Calculated properties

HSE06 gives a substitutional Re impurity at the Ga site in β-gallium oxide in C2/m (charge +1, spin 3/2, on the Ga site with 6 O at a mean 2.00 Å, about Cs symmetry, nucleus: Ga with 4 O at 1.82 to 1.85 Å, 3.39 Å from the atom with the most spin, mean of 2 alike) (remark: the isotropic part lacks core polarization) a principal ⁶⁹Ga hyperfine value (smallest in size) of 14.2 MHz, a principal ⁶⁹Ga hyperfine value (middle in size) of 14.4 MHz and a principal ⁶⁹Ga hyperfine value (largest in size) of 17.8 MHz.

HSE06 (partly with r²SCAN force constants) + T-matrix and Boltzmann transport predicts that a substitutional Br impurity at the O site in wurtzite zinc oxide (charge state +1, free-carrier scattering neglected, defect concentration 1 × 10²⁰ cm⁻³) (remark: the same calculation in r2SCAN missed its lab check on dopants that give free carriers) has a mean phonon-defect scattering rate from the mass change alone (1.5 THz) of 0.87 ns⁻¹, a mean phonon-defect scattering rate from the mass change alone (2 THz) of 3.3 ns⁻¹, a mean phonon-defect scattering rate from the mass change alone (3 THz) of 20 ns⁻¹ and a mean phonon-defect scattering rate from the mass change alone (4 THz) of 11 ns⁻¹.

RPBE//rev-vdW-DF2 predicts that TaCl5 adsorbed on the CH3-precovered Si-terminated TaSi2(10-12) surface (6.5 CH3/nm²) (surface cell area 1.53 nm²) (remark: the same calculation in rev-vdW-DF2 missed its lab check on clean surfaces; the surface itself rearranges) has an adsorption energy (negative if bound) of 0.32 eV.

r²SCAN+rVV10 gives polar orthorhombic (Pca21) HfO2 with Nd on 6.25% of the cation sites and compensating vacancies on 1.56% of the O sites ((111) film at +2% biaxial strain, one quasi-random Hf30Nd2O63 cell, uniform polarization reversal with the polar and spacer layers swapping roles) (remark: another path to the same state is lower; 4f levels left out) a volume per cation site (at the transition state) of 35.63 Å³ and a theoretical band gap (at the transition state) of 4.03 eV.

HSE06 predicts that a germanium vacancy (V_Ge) near the interface of SiO2 with (001)-oriented Si0.5Ge0.5 biaxially strained to match silicon (EF at the VBM of Si0.5Ge0.5, vs. Ge, 2.0 Å into the Si0.5Ge0.5 from interface 2, site bonded to 1 Ge + 3 Si) (remark: one site in one model; the defect moves or rebonds away from this site; includes a wider rearrangement of the stack; not converged with the cell's size; not checked against measurements) has a formation energy (charge 0) of 2.18 eV and a formation energy (charge -1) of 3.22 eV.

rev-vdW-DF2 gives solid Ir(C12H15Si)(cod) (C12H15Si has SMILES C[Si](C)(C)[c-]1ccc2ccccc21) (molecular crystal, space group Pbca, 8 formula units per primitive cell, hypothetical packing copied from the Co analogue) a mean Ir-C bond length of 2.221 Å, a shortest intermolecular H-H contact of 2.14 Å, a shortest intermolecular C-H contact of 2.75 Å and a shortest intermolecular C-C contact of 3.39 Å.

r²SCAN with HSE06 band edges predicts that Bi on S's site in zinc-blende CdS in F-43m (remark: spin-orbit coupling matters here, and is left out; a charge may not be stable; this method missed its lab check) has a transition level above valence band (+2/+1) of 0.47 eV and a transition level below conduction band (+2/+1) of 1.64 eV.

HSE06-D3(BJ)//r²SCAN+rVV10 with a ωB97M-V cluster correction gives the reaction SiH2(g) + Cl* → SiH2Cl* (insertion in a surface bond) at a surface Ge atom on Cl-covered Ge(001)-2×1 (2.56 nm² cell) (remark: not checked against measurements; a structure isn't fully relaxed; other bonds change too) a reaction energy (from the separated reactants to the product) of -3.15 eV.

DD-PBE0 on HSE06 geometries predicts that a substitutional B impurity at the Si site complexed with C on the Si site in 4H-silicon carbide (4H polytype, charge 0, spin 1/2, on the quasi-cubic site of Si and the quasi-cubic site of Si, about C1 symmetry, nucleus: B with 3 C at 1.64 Å, part of the defect, 2.64 Å from the atom with the most spin) has an isotropic ¹¹B hyperfine coupling a of 3.21 MHz, an axial ¹¹B hyperfine coupling b (A∥ = a + 2b) of 1.42 MHz, a quadrupole coupling eQVzz/h of ¹¹B of 3.99 MHz and a net spin on the atom (in its Voronoi cell) of 0.023 electrons.

RPBE//rev-vdW-DF2 gives the reaction Ni(EtCp)2* → Ni(cyclo[C(CHCH3)CHCHCHCH])(EtCp)* + H* on Al/Ni-terminated NiAl(110) precovered with 11.0 H per nm² (surface cell area 1.64 nm²) (remark: the reactant is unbound in this method, so this means little) an activation barrier from the adsorbed reactant of 1.43 eV.

r²SCAN+rVV10 predicts that wurtzite Al0.67Sc0.33N co-doped with Mg (4.17% of cation sites) and Si (4.17% of cation sites) (fully relaxed, one Al28Sc16Si2Mg2N48 SQS, uniform switching through the layered hexagonal (P6_3/mmc) structure) (remark: this method missed its lab check; real films switch at far lower fields) has an intrinsic coercive field from the path's steepest slope (forward) of 11.8 MV/cm and an intrinsic coercive field from the path's steepest slope (backward) of 12.1 MV/cm.

TASK predicts that a Si vacancy plus 4 H atoms near the interface of Si3N4 on an Si(001) substrate (located in Si, interface 1 at a distance of 1.2 Å) (remark: one site in one model; one charge is only metastable; the same calculation in HSE06 missed its lab check) has a transition level above valence band of Si (+1/0) of -0.78 eV.